Crystal & Symmetry & Method & Remark & net spin moment [μ_B/atom] \\
\hline
CoMn$_{5}$O$_{4}$ (cobalt manganese oxide) & No. 99 & DFT-r2SCAN & the magnetic order is undecided & 0.5 \\
ScCr$_{2}$Nb$_{3}$O$_{12}$ (scandium chromium niobium oxide) & No. 13 & DFT-r2SCAN & - & 0.0 \\
Ni$_{11}$GaGe$_{4}$Si$_{2}$O$_{24}$ & No. 164 & DFT-r2SCAN & the magnetic order is undecided & 0.5 \\
Cd$_{2}$ZnSe$_{3}$ (cadmium zinc selenide) & No. 44 & r2SCAN+rVV10 & - & 0.0 \\
ordered Mg$_{0.5}$Zn$_{0.5}$S & No. 33 & DFT-HSE06 & - & 0.0 \\
FeSiO3 & C2/c & r2SCAN+U & - & 0.0 \\
MgGe$_{3}$Te$_{4}$ & No. 221 & r2SCAN+rVV10 & - & 0.0 \\
DyNiCuSi$_{2}$ (dysprosium nickel copper silicide) & No. 119 & DFT-r2SCAN & 4f moments left out & 0.0 \\
LaSiAsO6 & P-6c2 & DFT-r2SCAN & - & 0.0 \\
NH4LiSeO4 & Pna21 & DFT-r2SCAN & - & 0.0 \\
CaTaNbO$_{4}$ (calcium tantalum niobium oxide) & No. 28 & DFT-r2SCAN & - & 0.0 \\
SrSnO$_{2}$ (strontium tin oxide) & No. 15 & DFT-r2SCAN & - & 0.0 \\
PtAu$_{3}$H (platinum gold hydride) & No. 160 & DFT-r2SCAN & - & 0.0 \\
Sr$_{3}$InAs$_{3}$ (strontium indium arsenide) & No. 62 & r2SCAN+rVV10 & - & 0.0 \\
Mg$_{3}$Sb$_{2}$ (magnesium antimonide) & No. 122 & DFT-r2SCAN & - & 0.0 \\
LiZn$_{4}$InN$_{4}$ (lithium zinc indium nitride) & No. 5 & DFT-HSE06 & - & 0.0 \\
Zr$_{2}$CS MAX phase & - & DFT-PBEsol & - & 0.0 \\
MgMo$_{2}$O$_{7}$ (magnesium molybdenum oxide) & No. 14 & DFT-HSE06 & - & 0.0 \\
CaZn$_{3}$O$_{4}$ (calcium zinc oxide) & No. 31 & DFT-r2SCAN & - & 0.0 \\
KHf$_{4}$Al$_{4}$C$_{7}$ (potassium hafnium aluminum carbide) & No. 164 & DFT-r2SCAN & - & 0.0 \\
Cs$_{4}$Mg$_{7}$In$_{2}$Sn$_{2}$Sb$_{12}$ & No. 195 & r2SCAN+rVV10 & - & 0.0 \\
Cs$_{8}$Ga$_{27}$Sb$_{19}$ (cesium gallium antimonide) & No. 146 & r2SCAN+rVV10 & - & 0.0 \\
MgMo2S4 & P-1 & DFT-HSE06 & - & 0.0 \\
Rb$_{2}$PbO$_{3}$ (rubidium lead oxide) & No. 36 & DFT-r2SCAN & - & 0.0 \\
PtB (platinum boride) & No. 194 & DFT-r2SCAN & - & 0.0 \\
AlSiO2N & Cc & DFT-r2SCAN & - & 0.0 \\
Tl$_{2}$AlTa$_{2}$VO$_{10}$ & No. 33 & DFT-r2SCAN & - & 0.0 \\
V(O$_{2}$)F$_{3}$ & No. 63 & r2SCAN+U+rVV10 & - & 0.0 \\
Pr$_{2}$Fe$_{2}$O$_{3}$Te$_{2}$ & No. 139 & DFT-r2SCAN & 4f moments left out & 0.0 \\
Ta$_{2}$WSi$_{6}$ (tantalum tungsten silicide) & No. 21 & DFT-r2SCAN & - & 0.0 \\
Rb$_{7}$Th$_{2}$Se$_{8}$ (rubidium thorium selenide) & No. 2 & DFT-r2SCAN & - & 0.0 \\
IrO$_{3}$ (iridium oxide) & No. 167 & DFT-r2SCAN & - & 0.0 \\